Simulation summary

According to r2SCAN, K2LiBS3 (C2) has a hole effective mass at 8 degrees from the crystallographic c direction of 2.0 m0, a hole effective mass along [010] of 3.5 m0 and a hole effective mass at 8 degrees from the direction perpendicular to the bc plane of 33 m0.
At the r²SCAN+rVV10 level, As3Ba8I4N (R-3m) shows a mean Bader basin volume V_Bader of Ba of 30.1 Å3, a mean Bader basin volume V_Bader of As of 45.8 Å3, a mean Bader basin volume V_Bader of N of 26.9 Å3 and a mean Bader basin volume V_Bader of I of 54.0 Å3.
According to r2SCAN, Bi2InGaO6 (P21/c) has an O 2p electron count per atom (filled states) of 5.0 and a centre of gravity of the occupied O 2p states with respect to the top of the valence band of -2.67 eV.
According to r2SCAN, B2F8In3 (R-3m) has an ε″ (interband, 0.5 eV) of 0.00, an ε″ (interband, 0.75 eV) of 0.02, an ε″ (interband, 1 eV) of 2.7, an ε″ (interband, 1.25 eV) of 3.8, an ε″ (interband, 1.5 eV) of 3.5 and an ε″ (interband, 2 eV) of 3.2.
At the r2SCAN level, La2NiIn (P4/mmm) shows a mean Bader basin volume V_Bader of La of 24.2 Å3, a mean Bader basin volume V_Bader of Ni of 22.7 Å3 and a mean Bader basin volume V_Bader of In of 34.1 Å3.
At the r2SCAN level, InNd2Ni2 (P4/mbm) shows a mean Bader basin volume V_Bader of Nd of 20.4 Å3, a mean Bader basin volume V_Bader of Ni of 19.5 Å3 and a mean Bader basin volume V_Bader of In of 27.7 Å3.
According to r2SCAN, MgPtSi (Pnma) has a total DOS at the Fermi energy calculated with SOC of 0.28 per eV per atom and a cohesive energy including spin-orbit coupling of 4.59 eV/atom.
At the r²SCAN+U+rVV10 level, Br3CrTl (Pm-3m) shows a Cr magnetic moment of 3.66 μ_B.
At the r2SCAN level, GaNbNiRu (I-4m2) shows an unscreened intraband plasma energy of 1.73 eV, a lowest bare plasma energy over all polarisations of 1.56 eV, an energy of the lowest plasmon mode of 16.96 eV, an α_s (opaque sample) of 42 %, a VLT (10 nm film) of 13 % and a spectral extent of optical hyperbolicity of 0.00 eV.
At the r²SCAN+U level, EuGa2S2Se2 (Cccm) shows an average europium spin moment with its induced spin polarisation included of 6.98 μ_B.
According to r2SCAN, InPd3Sn4Sr2 (P-4m2) has a Pd–Sn nearest-neighbor distance of 2.65 angstrom, an In–Sn nearest-neighbor distance of 2.84 angstrom and a Sr–Sn nearest-neighbor distance of 3.48 angstrom.
At the HSE06 level, C2H8ONI (P-1) shows a computed VBM–CBM gap of 5.31 eV.
At the r²SCAN+rVV10 level, C26H28CoN6O8 (P-1) shows an E above hull of 176 meV/atom, a cohesion energy of 4.97 eV/atom and a theoretical density of 1.58 g/cm^3.
At the r2SCAN level, TiNi9Ga2 (P4/mmm) shows a magnetic polarization J of 0.15 T and a spin polarization at E_F of -73 %.
At the r2SCAN level, InRu4Zr5 (P4/mmm) shows an intensity reflection coefficient at 450 nm of 49 %, an intensity reflection coefficient at 550 nm of 52 %, an intensity reflection coefficient at 633 nm of 56 % and an intensity reflection coefficient at 650 nm of 56 %.
At the r²SCAN+U level, GeIrNiO6 (P-31c) shows a Ni 3d electron count per atom (filled states) of 8.1, a centre of gravity of the occupied Ni 3d states with respect to the top of the valence band of -3.14 eV, a Ge 4s electron count per atom (filled states) of 0.6, a centre of gravity of the occupied Ge 4s states with respect to the top of the valence band of -7.94 eV, a Ge 4p electron count per atom (filled states) of 0.8 and a centre of gravity of the occupied Ge 4p states with respect to the top of the valence band of -5.57 eV.
At the r²SCAN+rVV10 level, Ac2At2Pb (R-3m) shows an Ac–Pb nearest-neighbor distance of 3.35 angstrom and an Ac–At nearest-neighbor distance of 3.53 angstrom.
At the r²SCAN shifted to the HSE06 gap level, GdKO6RaW (F-43m) shows a direct absorption onset at α = 10 μm⁻¹ of 4.55 eV, a linear absorption coefficient (direct transitions, 589 nm) of 0.00 per μm and an ideal solar cell efficiency for a 0.5 μm thick absorber with direct absorption only of 0.0 %.
At the r²SCAN+rVV10 level, Sc(OH)I2·5H2O (P-1) shows an atomic volume of 12.9 Å³ per atom.
According to r²SCAN+rVV10, MgSO3·6H2O (R3) has a pressure coefficient of the band gap dE_g/dP of 168 meV/GPa, a computed slope of E_g versus the natural logarithm of volume of -5.31 eV and a bulk modulus (K) of 31.5 GPa.
At the r2SCAN level, Al16Pd7Ti6 (Fm-3m) shows an atomic volume of 15.5 Å³ per atom.
According to HSE06, CaNiO7P2 (P-1) has a computed VBM–CBM gap of 5.70 eV.
At the r2SCAN level, RhRu3Si4Yb2 (P-4m2) shows a Ru–Si nearest-neighbor distance of 2.36 angstrom, a Rh–Si nearest-neighbor distance of 2.37 angstrom and an Yb–Ru nearest-neighbor distance of 3.16 angstrom.
At the r2SCAN level, NaCuPd2F8 (P-1) shows a hole effective mass at 8° from [111] of 9.1 m0 and a hole effective mass at 14° from [11−1] of 38 m0.
At the r²SCAN+U level, Li2NiNpO6 (P1) shows a computed VBM–CBM gap of 0.52 eV.
According to r2SCAN, MnMo2V3 (Cmmm) has an average net Bader charge per V atom of 0.64 e, an average net Bader charge per Mo atom of -0.70 e and an average net Bader charge per Mn atom of -0.51 e.
At the r²SCAN+rVV10 shifted to the HSE06 gap level, C8H10CuNS (R3) shows a direct absorption onset at α = 1 μm⁻¹ of 3.65 eV, a computed optical absorption onset relative to E_g of 0.20 eV, a direct absorption onset at α = 10 μm⁻¹ of 4.19 eV, a linear absorption coefficient (direct transitions, 589 nm) of 0.00 per μm and an ideal solar cell efficiency for a 0.5 μm thick absorber with direct absorption only of 0.7 %.
According to r2SCAN, Mo4ZnGaC2 (P-6m2) has a L* of 74, a CIELAB a* (+ red, − green) of 2, a CIELAB b* of 0.00 and a C* of 2.
According to r²SCAN+U, chromium tantalate (CrTaO4) (Cmmm) has a Cr 3d electron count per atom (filled states) of 4.0, a centre of gravity of the occupied Cr 3d states with respect to the top of the valence band of -2.52 eV, a Ta 5d electron count per atom (filled states) of 2.3, a centre of gravity of the occupied Ta 5d states with respect to the top of the valence band of -5.30 eV, an O 2p electron count per atom (filled states) of 4.9 and a centre of gravity of the occupied O 2p states with respect to the top of the valence band of -3.91 eV.
At the r²SCAN+rVV10 level, C12H16Cl2N2Si (P-1) shows an elastic constant C45 of -1.8 GPa, an elastic constant C46 of -2.4 GPa and an elastic constant C56 of 2.5 GPa.
At the r2SCAN level, YSeF (P4/nmm) shows a ΔE(VB1–VB2) of 0.00 eV.
At the r2SCAN level, Ca3Pt8Au (R3m) shows an intensity reflection coefficient at 450 nm of 54 %, an intensity reflection coefficient at 550 nm of 57 %, an intensity reflection coefficient at 633 nm of 60 % and an intensity reflection coefficient at 650 nm of 61 %.